DFT results

PBE0-D3(BJ)//ωB97X-D3(BJ) run on the gas-phase dissociative electron attachment e⁻ + InMe3(OMe2) → InMe2(OMe2) + CH3⁻ (remark: not checked against measurements) finished: 0 K thermochemical limit for the reaction = 2.78 eV
CCSD(T)//ωB97X-D3(BJ) run on the gas-phase ion-pair formation e⁻ + ZrF2(NH2) → ZrF(NH2)⁺ + F⁻ + e⁻ (remark: not checked against measurements) finished: 0 K thermochemical limit for the reaction = 10.23 eV
TASK run on an O vacancy with added H near the interface of amorphous HfO2 on amorphous In3GaZn2O8, 0.1 Å into the amorphous HfO2 from interface 1 (remark: one site in one model; shallow levels aren't counted; the passivant doesn't stay bonded at the defect; includes a wider rearrangement of the stack) finished: thermodynamically stable charge state with E_F at the valence band maximum of amorphous In3GaZn2O8 = 3 e, charge state of lowest formation energy at the conduction band minimum of amorphous In3GaZn2O8 = 1 e
r2SCAN-D4//ωB97X-D3(BJ) run on gas-phase ligand exchange Ru(C2H5)Cp(CO)2 + SiH2Cl2 → RuCpCl(CO)2 + SiH2ClCH2CH3 (remark: not checked against measurements; part of the path wasn't followed, so the barrier may be higher) finished: singlet TS enthalpy relative to isolated reactants (T = 298 K) = 132.2 kJ/mol
RPBE ΔSCF on r2SCAN+rVV10 geometries run on pristine CoSi2(111) terminated by a complete Si–Co–Si triple layer, Ge atom (in Cl3Ge; bonded to 3 Cl, and to Co of the surface) of reacted GeCl4 (split into Cl3Ge (on Co and Si) and Cl (on Co and Si)), 0.91 nm⁻² coverage (remark: not checked against measurements; a 3p hole stands in for the 3d one; other products may be lower) finished: Ge 3d5/2 chemical shift from germanium bonded to 4 Cl in the free GeCl4 molecule, vacuum-referenced by adding the adsorbate-free surface's work function = -3.59 eV
r²SCAN run on InAs (F-43m) with Si on 3.12% of the As sites (5.6×10²⁰ cm⁻³), periodic array of neutral dopants, at the undoped r2SCAN+rVV10 lattice, no spin-orbit coupling (remark: not checked against measurements) finished: hole Fermi energy measured down from the top of the valence band = 0.173 eV, E_C − E_F = 0.309 eV
ωB97M-V//ωB97X-D3(BJ) run on gas-phase dissociative electron attachment e⁻ + SnMeCl → SnCl + CH3⁻ (remark: not checked against measurements) finished: 0 K thermochemical limit for the reaction = 2.32 eV
r2SCAN+rVV10 run on Ru(0001)-supported Pt6 cluster, most stable isomer lying flat on the surface finished: d_min(Pt-Pt) in the cluster = 2.66 Å, d_min(Ru_surf) = 2.57 Å, net Bader charge of the cluster = -1.62 e, net spin magnetisation of the cluster by Hirshfeld partitioning = 0.0 μ_B, energy to detach the cluster from the support with its shape held frozen (positive if bound) = 18.10 eV
HSE run on substitutional C on the Si site with added H near the SiO2/4H-SiC{0001} interface, d = 5.8 Å into 4H-SiC, interface 1: SiO2/Si-face 4H-SiC(0001) (remark: one site in one model; not checked against measurements) finished: binding energy (positive if bound) relative to interstitial H 7.0 Å into the 4H-SiC (Fermi level at the CBM of 4H-SiC) = 1.05 eV
HSE06 on r2SCAN geometries run on amorphous multicomponent oxide with In, Ga and Zn cations in a mole ratio of 3:1:2, O atom (bonded to 2 In and 1 Zn; 3.54 Å from the defect) at an O vacancy (charge 0; the missing O was bonded to 2 In and 2 Zn; nearest metals Zn at 1.7 Å, In at 2.0 Å, Zn at 2.3 Å, In at 2.5 Å and In at 3.2 Å) (remark: such values missed their lab check; a learned potential made the glass; it may ionize in a larger cell) finished: ¹⁷O quadrupolar coupling constant C_Q = 3.63 MHz
PBEsol on r2SCAN+rVV10 geometries run on La in place of Ba at the 180° domain wall on (100) in tetragonal BaTiO3, with a and b clamped to SrTiO3, charge +1, defect at (0, 0, 0) of the non-polar parent's cell, one defect per 65 Å² of wall (remark: not checked against measurements; the defect partly reverses its neighbours; uncorrected for its images' field, which can attract the wall) finished: energy of attraction between the defect and the domain wall (negative if they repel) = 0.000 eV, absolute energy difference between the two domains = 0.000 eV
rev-vdW-DF2 run on Zn(C2H5)2* + MoOF4* → Zn(C2H5)2F* + MoOF3* on Mo(110) (remark: this method missed its lab check; the barrier may be too low, as DFT didn't follow the whole path) finished: activation barrier from reactants adsorbed at infinite separation = 0.28 eV